Calculated properties

## gallium(III) nitride, cadmium–fluorine defect pair (Cd_Ga–F_N), charge +1, Cs symmetry, atom: the defect's F, with 3 Ga and 1 Cd as neighbours
PBEsol at r2SCAN's lattice results
Einstein frequency along the stiffest axis (all other atoms fixed): 269 cm-1

## ZrO2 (polar orthorhombic Pca2₁) doped with In on 6.25% of the cation sublattice and charge-balanced by vacancies on 1.56% of O sites, (001) film with εxx = εyy = -2% in the film plane, one Zr30In2O63 SQS supercell, homogeneous reversal via space group Pbcm, O atoms traversing the cation planes
HSE06 on r2SCAN+rVV10 geometries results
remark: not checked against measurements
polarization switching barrier: 156.8 meV per formula unit

## SiO2 on Si(111), Si atom (bonded to 4 O at 1.60 to 1.63 Å; 3.7 Å from the defect's centre; 1.7 Å into the amorphous SiO2 from the interface) at interstitial H (charge 0; spin moment 1 μB; 2.0 Å into the amorphous SiO2 from the interface) in a stack
PBEsol ΔSCF on HSE06 geometries results
remark: atoms' shifts narrowly missed their lab check; one small model of the interface; the mean of any spin-split line; a bond of the stack has broken; the frozen core made Si's shifts 12% too large in test molecules
ΔBE (Si 2p, same atom, with defect minus without): 0.00 eV

## ruthenium metal (space group P6_3/mmc, No. 194), Cu_Ru–S_Ru defect pair, 96-site supercell, pair separation 2.99 Å, lattice-site separation 2.65 Å, 2 common host neighbors
r²SCAN results
shortest sulfur-ruthenium distance: 2.37 Å
off-center displacement of S: 0.48 Å

## polar orthorhombic hafnium dioxide (space group Pca2_1, No. 29), tantalum-on-hafnium substitution (Ta_Hf), charge -2, spin 1/2, about C1 symmetry, nucleus: O with 4 Hf at 2.13 to 2.25 Å, 3.67 Å from the atom with the most spin
r2SCAN on HSE06 geometries results
remark: this charge is never the stable one; the electron may be partly the host's own; in a test radical the isotropic part was over 25% off the all-electron value
¹⁷O isotropic hyperfine coupling constant: -6.78 MHz
uniaxial hyperfine constant b of the oxygen-17 nucleus (A∥ = a + 2b): -1.62 MHz

## Pd_3 on α-cristobalite SiO2(101) with 4.9 F/nm², lowest total energy among the structures sampled, no cluster-surface reaction
PBEsol results
remark: the same calculation in r2SCAN+rVV10 missed its lab check; a cluster changed between flat and heaped in this method; the flat form isn't level
formation energy per atom with respect to bulk metal: 2.76 eV
average energy per atom needed to remove all atoms of the cluster from the surface to vacuum as free atoms: 1.68 eV

## substitutional Al_Si at the coincidence-site interface of C54-structure TiSi2(001) with bcc-Ta(110), substituting on the most compressed Si site, one solute atom per 1.18 nm², matched at 6:15 surface cells, rotated by 10.7°, Ta strained by 1.6% and 0.2%, with a the shortest axis and c the longest
r²SCAN results
remark: not checked against measurements; an idealized interface, with no sites tried inside the Ta
energy of the segregated solute minus that of the solute on a substitutional site in bulk TiSi2: 0.12 eV

## gallium(III) arsenide, sulfur–vacancy defect pair (S_As–V_Ga), q = -2, C3v
HSE06 at r2SCAN's lattice results
mean bond length d_S–Ga from the defect S to its 3 nearest Ga atoms (64-atom host supercell, 1×1×1 k-mesh): 2.378 Å

## Al7InN8 (space group Cm, No. 8), phosphorus-on-aluminum substitution (P_Al), ordered alloy, 2a site coordinated by 4 N at an average distance of 1.91 Å, Δμ_P = -1.29 eV and Δμ_Al = -3.06 eV relative to the elemental phases
r2SCAN with HSE06 band edges results
remark: not checked against measurements
formation energy at the VBM for charge state -1: 8.18 eV
formation energy at the VBM for charge state -2: 12.47 eV

## gaseous Ti(OH)3, name: trihydroxotitanium
G0W0@ωB97X-D3(BJ)//ωB97X-D3(BJ) results
remark: not checked against measurements
ionization energy of occupied level 1, counted from the highest, degenerate levels grouped: 7.7 eV
ionization energy of occupied level 2, counted from the highest, degenerate levels grouped: 11.4 eV
ionization energy of occupied level 3, counted from the highest, degenerate levels grouped: 11.7 eV
ionization energy of occupied level 4, counted from the highest, degenerate levels grouped: 12.1 eV
ionization energy of occupied level 5, counted from the highest, degenerate levels grouped: 16.5 eV
ionization energy of occupied level 6, counted from the highest, degenerate levels grouped: 17.0 eV

## formation of [Fe(C4H4O6)(OH)(H2O)3]⁻ from [Fe(C4H4O6)(H2O)3] and H2O in aqueous solution with release of H⁺, ligand, in any protonation state: L-tartrate
ωB97M-V/SMD//B3LYP-D4 with no outer waters and a literature proton hydration energy results
remark: this method missed its lab check; the method's mean absolute error on like measurements is 4.1 log units
pKa (25 °C): 11.2
ΔrG° at 25 °C: 64.1 kJ mol⁻¹

## Al(CH3)3 on the (321) surface of molybdenum precovered with 10.8 fluorine atoms per nm², slab area 1.11 × 10⁻¹⁴ cm² per cell
RPBE//rev-vdW-DF2 results
remark: the same calculation in rev-vdW-DF2 missed its lab check on clean surfaces; a pose with a barely broken bond is lower; an adsorbed state may be short-lived; it may split as it lands
surface binding energy of the adsorbate, Eb (negative if bound): 0.28 eV

## amorphous 2:1:3 indium-gallium-zinc oxide, O atom (neighbours Zn at 1.89 Å (which has 4 O), Zn at 1.92 Å (4 O), In at 2.15 Å (5 O); 3.09 Å from the defect) at an O vacancy holding one H (charge -1; as H on metal; the missing O was bonded to 2 In and 2 Zn; nearest metals In at 2.2 Å, In at 2.3 Å, Zn at 2.4 Å, Ga at 2.9 Å and Zn at 3.0 Å)
HSE06 ΔSCF on r2SCAN geometries results
remark: not checked against measurements; a learned potential made the glass; it may ionize in a larger cell; metals trap two of the electrons, and in HSE06 such forms are almost never as stable as charge +1; without the cell's charged background, about 0.2 eV higher per unit of positive charge
O 1s core-level binding energy shift relative to the O average in the defect-free film: -0.51 eV

## clean (111) surface of iridium, band of the C-H stretch of CH bonded to two C and Pt (2 modes per cell) at the reacting site after the step Pt(MeCp)Me3 → C9H15Pt* + H* (Pt(MeCp)Me3 dissociates at a C-H bond of the ring's methyl), computational cell 1.0 nm² in area
PBEsol results
remark: the product may have lower forms
average length of the bonds undergoing the stretching vibration: 1.092 Å

## gas-phase dissociative ionization e⁻ + InMe2(dmp) → InMe(dmp) + CH3⁺ + 2 e⁻, dmp: 3-dimethylaminopropyl
CCSD(T)//ωB97X-D3(BJ) results
remark: not checked against measurements
thermochemical onset at 0 K: 12.64 eV

## amorphous Ga-Zn mixed oxide with a molar Ga-to-Zn ratio of 1:1, O atom (bonded to 1 Ga and 2 Zn at 1.81 to 1.90 Å), defect-free quenched configuration #7
r²SCAN results
remark: such values missed their lab check; a learned potential made the glass
NQCC C_Q for ¹⁷O: 4.43 MHz
electric-field-gradient (EFG) asymmetry η: 0.72